Calculations on Al substituting for Ni at the coincidence interface of Si-terminated NiSi2(111) with N-terminated TiN(111) (one solute atom per 0.88 nm², matched at 7:12 surface cells, rotated by 10.9°, TiN strained by -2.8% and -2.8%) with DFT (r2SCAN) (remark: not checked against measurements; an idealized interface, with no sites tried inside the TiN; may not be fully relaxed; the conductor would break within itself first; the fracture surfaces are metastable) yield a free-surface segregation energy from a substitutional site in bulk NiSi$_2$ (negative if bound), solute on the NiSi$_2$ fracture surface of -3.31 eV. Calculations on Si-terminated NiSi$_2$(111)/Ta-terminated TaN(0001) (WC type) coincidence interface with S on the Ni site (areal solute density 1/0.88 nm⁻², commensurate 7:12 surface cells, θ = 10.9°, ε(TaN) = -1%, -1%) with DFT (r2SCAN) (remark: not checked against measurements; an idealized interface, with no sites tried inside the TaN; the host has moments that may be an artifact; the conductor would break within itself first) yield a segregation energy at the TaN fracture surface relative to substitutional solute in bulk NiSi$_2$ (negative if favourable) of -6.12 eV.